Calculated properties

Task: estimate the r²SCAN result for cubic Cu6TlO8Br (space group #225).
Answer: DOS at the Fermi level 0.15 per eV per atom

Q: What does r²SCAN give for cubic Ga7Cu3 (space group #229)?
A: The DOS at the Fermi level is 0.27 per eV per atom.

Task: estimate the r2SCAN+U result for monoclinic CrNiBi2O6 (space group #14).
Answer: DOS at the Fermi level 0.21 per eV per atom

Task: estimate the r²SCAN result for Ca2YS3 (space group Immm).
Answer: DOS at the Fermi level 0.28 per eV per atom

Q: What does r²SCAN give for tetragonal FeNi2Ge (space group #123)?
A: The DOS at the Fermi level is 0.34 per eV per atom.

Q: What does r2SCAN+U give for monoclinic Pd3CoAg3O8 (space group #12)?
A: The DOS at the Fermi level is 0.21 per eV per atom.

Task: estimate the r²SCAN result for RhZn3 (space group Pmmn).
Answer: DOS at the Fermi level 0.36 per eV per atom

Task: estimate the r²SCAN result for CaMg9Au3 (space group C2/m).
Answer: DOS at the Fermi level 0.41 per eV per atom

Q: What does r²SCAN give for orthorhombic RhMnV6 (space group #38)?
A: The DOS at the Fermi level is 0.56 per eV per atom.

Q: What does r2SCAN+rVV10 give for monoclinic Sn3AsSe6 (space group #11)?
A: The DOS at the Fermi level is 0.32 per eV per atom.

Q: What does r²SCAN give for Fe2Pt5Al (space group Pbam)?
A: The DOS at the Fermi level is 0.44 per eV per atom.

Task: estimate the r²SCAN result for ScZr2TiO (space group P4/mmm).
Answer: DOS at the Fermi level 0.60 per eV per atom

Q: What does r²SCAN give for Ni2SbTe (space group Pbcm)?
A: The DOS at the Fermi level is 0.51 per eV per atom.

Q: What does r2SCAN+rVV10 give for Sr2Rh3PtBi4 (space group P-4m2)?
A: The DOS at the Fermi level is 0.57 per eV per atom.

Task: estimate the r2SCAN+rVV10 result for cubic YPo (space group #225).
Answer: DOS at the Fermi level 0.67 per eV per atom

Task: estimate the r²SCAN result for tetragonal AlTa4B (space group #124).
Answer: DOS at the Fermi level 0.45 per eV per atom